| crystal | system | theory | remark | result |
|---|---|---|---|---|
| a-InGaO (In:Ga = 1:1) | Ga atom (bonded to 4 O; 2.41 Å from the defect) at interstitial H (charge -1; as a hydroxyl; nearest metals Ga at 2.4 Å, In at 2.6 Å, Ga at 2.9 Å, Ga at 3.0 Å and Ga at 3.1 Å) | LAK on r2SCAN geometries | such values missed their lab check; a learned potential made the glass; metals trap two of the electrons, and in HSE06 such forms are almost never as stable as charge +1; includes a lasting rearrangement of the glass | gallium-71 quadrupolar coupling C_Q 30.4 MHz |
| amorphous phase of In-Ga-Zn-O with 1:3:2 cation stoichiometry | Ga atom (with a share of the trapped electrons; neighbours O at 1.89, 1.90 and 1.96 Å; nearest metal Ga at 2.49 Å; 2.37 Å from the defect) at interstitial H (charge -1; as a hydroxyl; nearest metals Zn at 2.3 Å, Ga at 2.4 Å, Ga at 2.4 Å, In at 2.8 Å and In at 3.2 Å) | HSE06 on r2SCAN geometries | such values missed their lab check; a learned potential made the glass; metals trap two of the electrons, and in HSE06 such forms are almost never as stable as charge +1; includes a lasting rearrangement of the glass | gallium-71 quadrupolar coupling C_Q -19.0 MHz; ηQ 0.43 |
| a-InGaO (In:Ga = 1:2) | Ga atom (bonded to 5 O; 3.96 Å from the defect) at an O vacancy holding two H (charge +2; as one H on metal and a hydroxyl; the missing O was bonded to 4 Ga; nearest metals Ga at 1.8 Å, Ga at 2.0 Å, Ga at 2.2 Å, Ga at 2.2 Å and Ga at 3.3 Å) | HSE06 on r2SCAN geometries | such values missed their lab check; a learned potential made the glass; the sign means little, as η is near 1 | gallium-71 quadrupolar coupling C_Q 23.5 MHz |
| low-density a-InGaZnO4 (ρ = 5.53 g/cm³) | Ga atom (bonded to 4 O; 3.73 Å from the defect) at an O vacancy holding one H (charge +1; as H on metal; the missing O was bonded to 1 Ga and 2 Zn; nearest metals Ga at 1.7 Å, Zn at 2.0 Å, Ga at 3.0 Å, Zn at 3.1 Å and Ga at 3.7 Å) | LAK on r2SCAN geometries | such values missed their lab check; a learned potential made the glass | gallium-71 quadrupolar coupling C_Q -17.1 MHz |
| amorphous phase of In-Ga-Zn-O with 2:2:1 cation stoichiometry | Ga atom (bonded to 5 O; 2.52 Å from the defect) at interstitial H (charge -1; as a hydroxyl; nearest metals Ga at 2.3 Å, In at 2.4 Å, In at 2.4 Å, Zn at 2.5 Å and Ga at 2.5 Å) | HSE06 on r2SCAN geometries | such values missed their lab check; a learned potential made the glass; it may ionize in a larger cell; metals trap two of the electrons, and in HSE06 such forms are almost never as stable as charge +1 | gallium-71 quadrupolar coupling C_Q 7.8 MHz |
| non-crystalline Ga2O3 | Ga atom (bonded to 5 O; 3.31 Å from the defect) at interstitial H (charge +1; as a hydroxyl; nearest metals Ga at 2.4 Å, Ga at 2.5 Å, Ga at 3.0 Å, Ga at 3.3 Å and Ga at 3.4 Å) | LAK on r2SCAN geometries | such values missed their lab check; a learned potential made the glass | gallium-71 quadrupolar coupling C_Q 17.5 MHz |
| amorphous phase of In-Ga-Zn-O with 4:2:3 cation stoichiometry | Ga atom (bonded to 4 O; 3.86 Å from the defect) at an O vacancy (charge +2; the missing O was bonded to 3 In; nearest metals In at 2.3 Å, In at 2.4 Å, In at 2.7 Å, Ga at 3.0 Å and Zn at 3.1 Å) | HSE06 on r2SCAN geometries | such values missed their lab check; a learned potential made the glass; includes a lasting rearrangement of the glass | gallium-71 quadrupolar coupling C_Q 32.6 MHz |
| amorphous In-Ga-Zn oxide (In:Ga:Zn = 3:1:2) | Ga atom (bonded to 4 O; 3.54 Å from the defect) at an O vacancy (charge +2; the missing O was bonded to 2 In and 1 Ga; nearest metals In at 2.3 Å, In at 2.4 Å, Ga at 2.6 Å, Zn at 3.4 Å and Ga at 3.5 Å) | r2SCAN | such values missed their lab check; a learned potential made the glass | gallium-71 quadrupolar coupling C_Q 10.5 MHz; ηQ 0.57 |
| amorphous phase of In-Ga-Zn-O with 2:1:2 cation stoichiometry | Ga atom (bonded to 4 O and 1 H; to 4 O without the defect; 2.12 Å from the defect) at interstitial H (charge -1; as H on metal; nearest metals Ga at 1.6 Å, Ga at 2.1 Å, Zn at 2.9 Å, Ga at 3.2 Å and Ga at 3.2 Å) | LAK on r2SCAN geometries | such values missed their lab check; a learned potential made the glass; usually not the lowest form at this charge | gallium-71 quadrupolar coupling C_Q -15.7 MHz |
| amorphous Ga-Zn oxide (Ga:Zn = 2:1) | Ga atom (bonded to 6 O at 1.90 to 2.20 Å), defect-free, quenched sample 2 | r2SCAN with semicore states | such values missed their lab check; a learned potential made the glass | gallium-71 quadrupolar coupling C_Q -19.4 MHz |
| amorphous In-Ga-Zn oxide (In:Ga:Zn = 5:1:6) | Ga atom (bonded to 4 O; 2.67 Å from the defect) at an O vacancy (charge +2; the missing O was bonded to 1 In, 1 Ga and 1 Zn; nearest metals Zn at 2.4 Å, Ga at 2.7 Å, In at 2.8 Å, Zn at 3.2 Å and Zn at 3.3 Å) | HSE06 on r2SCAN geometries | such values missed their lab check; a learned potential made the glass | gallium-71 quadrupolar coupling C_Q 33.4 MHz |
| amorphous In-Ga-Zn oxide (In:Ga:Zn = 2:1:1) | Ga atom (bonded to 4 O; 2.72 Å from the defect) at an O vacancy holding one H (charge +1; as H on metal; the missing O was bonded to 2 Ga and 1 Zn; nearest metals Ga at 1.8 Å, Zn at 1.9 Å, Ga at 2.6 Å, Ga at 2.7 Å and Ga at 3.7 Å) | LAK on r2SCAN geometries | such values missed their lab check; a learned potential made the glass | gallium-71 quadrupolar coupling C_Q -16.5 MHz |
| amorphous phase of In-Ga-Zn-O with 1:3:6 cation stoichiometry | Ga atom (bonded to 5 O at 1.83 to 2.21 Å), defect-free quenched configuration #2 | HSE06 on r2SCAN geometries | such values missed their lab check; a learned potential made the glass | gallium-71 quadrupolar coupling C_Q -23.6 MHz |
| amorphous phase of In-Ga-Zn-O with 1:4:1 cation stoichiometry | Ga atom (bonded to 4 O at 1.82 to 1.88 Å), defect-free quenched configuration #1 | r2SCAN with semicore states | such values missed their lab check; a learned potential made the glass | gallium-71 quadrupolar coupling C_Q 19.7 MHz |
| a-GaZnO (Ga:Zn = 5:1) | Ga atom (neighbours O at 1.86, 1.87 and 1.88 Å; H at 1.55 Å; nearest metal Ga at 2.81 Å; 1.55 Å from the defect) at an O vacancy holding one H (charge +1; as H on metal; the missing O was bonded to 3 Ga; nearest metals Ga at 2.0 Å, Ga at 2.4 Å, Ga at 2.5 Å, Ga at 3.1 Å and Zn at 3.5 Å) | HSE06 on r2SCAN geometries | such values missed their lab check; a learned potential made the glass; the sign means little, as η is near 1 | gallium-71 quadrupolar coupling C_Q -28.1 MHz; ηQ 0.94 |
| amorphous phase of In-Ga-Zn-O with 4:1:1 cation stoichiometry | Ga atom (bonded to 4 O and 1 H; to 4 O without the defect; 1.74 Å from the defect) at interstitial H (charge -1; as H on metal; nearest metals Zn at 1.7 Å, Ga at 1.7 Å, Zn at 2.3 Å, Zn at 2.7 Å and Ga at 3.1 Å) | LAK on r2SCAN geometries | such values missed their lab check; a learned potential made the glass; usually not the lowest form at this charge; the sign means little, as η is near 1 | gallium-71 quadrupolar coupling C_Q -7.2 MHz |
| a-InGaO (In:Ga = 1:5) | Ga atom (bonded to 4 O; to 5 O without the defect; 2.16 Å from the defect) at an O vacancy (charge +2; the missing O was bonded to 3 Ga; nearest metals Ga at 2.0 Å, Ga at 2.2 Å, Ga at 2.3 Å, Ga at 3.2 Å and Ga at 3.9 Å) | HSE06 on r2SCAN geometries | such values missed their lab check; a learned potential made the glass | gallium-71 quadrupolar coupling C_Q -8.8 MHz |
| amorphous phase of In-Ga-Zn-O with 1:1:2 cation stoichiometry | Ga atom (bonded to 5 O at 1.85 to 2.01 Å), defect-free quenched configuration #1 | r2SCAN | such values missed their lab check; a learned potential made the glass | gallium-71 quadrupolar coupling C_Q -11.8 MHz; ηQ 0.82 |
| amorphous Ga-Zn oxide (Ga:Zn = 1:1) | Ga atom (bonded to 4 O at 1.83 to 1.86 Å), defect-free, quenched sample 2 | r2SCAN | such values missed their lab check; a learned potential made the glass; the sign means little, as η is near 1 | gallium-71 quadrupolar coupling C_Q 12.4 MHz; ηQ 0.99 |
| amorphous phase of In-Ga-Zn-O with 1:2:1 cation stoichiometry | Ga atom (bonded to 5 O; to 4 O without the defect; 3.28 Å from the defect) at an O vacancy holding one H (charge +1; as H on metal; the missing O was bonded to 3 Ga; nearest metals Ga at 1.7 Å, Ga at 2.7 Å, Zn at 3.2 Å, Ga at 3.3 Å and Zn at 3.5 Å) | HSE06 on r2SCAN geometries | such values missed their lab check; a learned potential made the glass | gallium-71 quadrupolar coupling C_Q 23.0 MHz |
| a-InGaO (In:Ga = 3:1) | Ga atom (bonded to 5 O; to 4 O without the defect; 3.01 Å from the defect) at interstitial H (charge -1; as a hydroxyl; nearest metals Ga at 2.5 Å, In at 2.6 Å, In at 2.9 Å, Ga at 3.0 Å and In at 3.1 Å) | HSE06 on r2SCAN geometries | such values missed their lab check; a learned potential made the glass; metals trap two of the electrons, and in HSE06 such forms are almost never as stable as charge +1 | gallium-71 quadrupolar coupling C_Q 10.1 MHz |
| amorphous phase of In-Ga-Zn-O with 3:1:1 cation stoichiometry | Ga atom (bonded to 4 O; 3.44 Å from the defect) at an O vacancy (charge +2; the missing O was bonded to 2 In and 2 Zn; nearest metals Zn at 2.2 Å, In at 2.4 Å, In at 2.5 Å, Zn at 2.7 Å and Ga at 3.4 Å) | LAK on r2SCAN geometries | such values missed their lab check; a learned potential made the glass; the sign means little, as η is near 1 | gallium-71 quadrupolar coupling C_Q -9.2 MHz |